Simulation summary

Formula; Symmetry; System; Method; Remark; Result
rhombohedral ZnCdLi6; #166; point defect Au_Li (next to 1 Cd, 10 Li and 3 Zn), 1/24 substitution; PBEsol; -; D(E) averaged from about 0.4 eV below to about 0.4 eV above E_F 0.405 states/eV per atom
tetragonal Ti2CaSrO6; #121; (100) slab, t_film = 10.9 Å; MACE-MPA-0+D3(BJ) (machine-learned potential); -; surface formation energy 1.27 J/m^2
orthorhombic AlNi2As; #31; (100) slab, t_film = 7.0 Å; PBE; -; work function φ 4.64 eV
monoclinic AlGaCu2O4; #10; neutral point defect V_Ga, cell size N_atoms = 32; PBE; doubtful; "total spin magnetic moment of the cell 0.002 Bohr magnetons; maximum local spin moment 0.176 Bohr magnetons"
In2TeS; -; sheet; PBE; doubtful: it includes the strain energy of another functional's geometry; formation enthalpy -0.40 eV per atom
B27 FeB; -; (001) slab, t_film = 4.0 Å; PBE; -; "D(E) averaged from about 0.2 eV below to about 0.2 eV above E_F 0.366 states/eV per atom; spin polarisation near the Fermi level -44.52 %; maximum local spin moment 2.232 Bohr magnetons"
orthorhombic NiPt2Co; #65; -; rVV10; -; magnetization M 0.81 μB per atom
Cs2CdHgF6; Fm-3m; -; PET-MAD-S 1.6 (machine-learned potential); -; formation enthalpy -2.49 eV per atom
Heusler AlRu2Nb; -; neutral point defect V_Ru, cell size N_atoms = 32; r2SCAN; -; D(E) averaged from about 0.4 eV below to about 0.4 eV above E_F 0.297 states/eV per atom
monoclinic ZrHfO4; #4; -; PBE; -; mean atomic volume 11.8 Å³/atom
rhombohedral Bi2SSeTe; #160; two-dimensional structure, 3L; PBE+D3(BJ); doubtful; electron affinity 5.54 eV
rhombohedral SnCdTe3; #160; (11-20) slab, t_film = 6.5 Å; PBE; -; ionisation energy 5.06 eV
Pb3S2Se; P-3m1; neutral S vacancy, 24-atom cell; RPBE; -; computed gap between the highest occupied and lowest unoccupied levels 0.000 eV
orthorhombic Ni2GeSi; #26; (010) slab, t_film = 17.3 Å; PBE; -; work function φ 4.33 eV
monoclinic SnZrS4; #10; -; B3LYP; -; computed E_g^dir 1.805 eV
trigonal InGa2AsSb2; #156; (11-20) slab, t_film = 4.3 Å; revPBE+D3; doubtful: it includes the strain energy of another functional's geometry; surface formation energy 0.52 J/m^2